Calculated properties

When an uncharged 180° domain wall in an SnS-type monolayer of SnSe (started between two rows, two walls per 6 cells) is calculated with r2SCAN+rVV10 (remark: not checked against measurements; the wall may be at a saddle, and functionals differ widely), the DW energy EDW (negative if the striped state is preferred) is 44.91 meV/Å and the polar displacement ratio u_max/u0 (peak between walls over uniform layer) is 0.82.

We ran r2SCAN+rVV10 on an uncharged 180° domain wall in an SnS-type monolayer of SnS (at -2% strain along the armchair axis with the other axis held, started between two rows, two walls per 10 cells) (remark: not checked against measurements; the wall may be at a saddle, and functionals differ widely) and found that its DW energy EDW (negative if the striped state is preferred) is 45.00 meV/Å, its wall width (from the steepest gradient between rows) is 5.6 Å and its polar displacement ratio u_max/u0 (peak between walls over uniform layer) is 0.99.